Calculated properties

At the HSE level, the Ta_V defect (next to 3 N) in trigonal V₈Ga₂C₃N₃ [P3̄m1] (x_Ta = 12.5%) shows an average DOS within approximately ±0.4 eV of the Fermi level of 0.353 states/eV per atom.
According to r²SCAN, the (112̄0) facet of trigonal Ag₅Cu [P3̄m1] (film thickness 8.5 Å) (remark: doubtful) has an E_vac − E_F of 4.2 eV.
According to BEEF-vdW, the (112̄0) facet of rhombohedral chromium gallium carbide [R3m] (film thickness 8.5 Å) has an E_vac − E_F of 4.4 eV.
At the HSE12s+SOC level, the (100) facet of tetragonal Nb₂In₅ [P4/mbm] (film thickness 10.0 Å) shows an average DOS within approximately ±0.2 eV of the Fermi level of 0.617 states/eV per atom.
According to DFT-LDA, the Sn_Al defect (site 2 of 5) in monoclinic Ti₂NbAl₉ [C2/m] (1 out of 27) (remark: doubtful: it includes the strain energy of another functional's geometry) has a substitution energy E_sub of 0.3 eV.
At the GGA-PBEsol level, the (110) facet of tetragonal V₅Cr₄ [I4/mmm] (film thickness 18.4 Å) shows an E_vac − E_F of 4.9 eV.
According to SCAN+rVV10, rhombohedral CsHSe [R3m] has a calculated largest spacing between adjacent energy levels near the Fermi level of 3.013 eV and a calculated electronic gap between occupied and empty levels of 3.013 eV.
At the MS2 level, cubic H₈N₂ClF [F4̄3m] shows an electron effective mass m* of 0.45 m_e.
According to r²SCAN, the (110) facet of orthorhombic Cd₂OSe [Cmc2₁] (film thickness 7.2 Å) (remark: doubtful: the cells may differ in a second way, such as a distortion that only some of them made, so their differences needn't come from the stated change) has an electron affinity (EA) of 4.5 eV.
According to HSE, triclinic Cs₃CuF₆ [P1̄] has a calculated largest spacing between adjacent energy levels near the Fermi level of 4.082 eV, a calculated electronic gap between occupied and empty levels of 3.849 eV and a maximum local spin moment of 1.288 μ_B.
According to DFT-LDA, monoclinic AlIn₄GaP₄As₂ [Cm] (remark: doubtful: it includes the strain energy of another functional's geometry) has a formation energy per atom of -0.3 eV atom⁻¹.
According to r²SCAN, the (010) facet of orthorhombic Na₄TlI₅ [Immm] (film thickness 9.9 Å) has a surface energy σ of 0.1 J m-2.
At the mBEEF level, the Fe_Ge (q = 0) defect in trigonal Mn₄FeGe₃ [P3̄1m] (32-site supercell) shows an average DOS within approximately ±0.4 eV of the Fermi level of 0.448 states/eV per atom, a spin polarisation of the electronic states near the Fermi level of -24.34 %, a cell spin magnetic moment of 63.59 μ_B and a maximum local spin moment of 3.707 μ_B.
According to vdW-DF3-opt2, the Cᵢ (q = 0) defect in orthorhombic SrZn [Pnma] (Sr-rich limit, 32-atom supercell) (remark: doubtful: it includes the strain energy of another functional's geometry) has a formation energy E_f of 1.5 eV.
According to GGA-PBEsol, the V_Sc (q = 0) defect in rhombohedral Sc₂IrCo₃ [R3̄m] (pure-element reservoirs, 24-atom supercell) has a formation energy E_f of 3.4 eV.
According to GGA-PBEsol, monoclinic aluminum orthoniobate [C2/c] has a cell volume per atom of 9 Å^3/atom.